DFT results

At the Boltzmann equation in PET-MAD, on a structure that the potential relaxed and DFT didn't level, Al2SiO5 (No. 62) (temperature: 300) shows a relative coherence contribution to the lattice thermal conductivity at room temperature (BTE, machine-learned potential) of 4.40 %, a relative contribution of four-phonon processes to the scattering of heat-carrying modes at room temperature, from the Boltzmann transport equation with a machine-learned potential of 7.7 %, a MLIP-BTE mean free path Λ_50 at 50% thermal conductivity accumulation at room temperature of 40.2 nm, an a-axis lattice thermal conductivity at room temperature (BTE, machine-learned potential) of 13.15 W/(m·K), a MLIP-BTE κ_l ∥ b at room temperature of 13.60 W/(m·K) and a c-axis lattice thermal conductivity at room temperature from the Boltzmann transport equation with a machine-learned potential of 24.68 W/(m·K). In experiments on it, the thermal conductivity is 9.09 W/(m K) (sillimanite, polycrystal, 298 K).